First-principles data

| Formula | System | Functional | Remark | Infrared intensity gained (per cell, as that of one line of the same height) [km/mol] |
|---|---|---|---|---|
| Si(100)-(2×1)-H phase with all dimers doubly occupied as H–Si–Si–H | gain peak (mostly the C-C stretch of CH bonded to two C and Ru) in the infrared difference spectrum (after less before, reacting groups only, field normal to the surface, 20 cm-1 line width) of the step Si-H* + Ru(EtCp)(dmpd) → Si-Ru(EtCp)* + Hdmpd (dmpd = 2,4-dimethylpentadienyl), cell area 1.2 nm² | r²SCAN+rVV10 | not checked against measurements; the product may have lower forms | 1.3 |
| α-quartz SiO₂(0001) with 9.7 geminal silanols per nm² | gain peak (mostly the umbrella of CH3 bonded to Si) in the infrared difference spectrum (after less before, reacting groups only, field normal to the surface, 20 cm-1 line width) of the step O-H* + SiMe3(NMe2) → O-SiMe3* + HNMe2, cell area 1.4 nm² | r²SCAN+rVV10 | not checked against measurements; the product may have lower forms | 17 |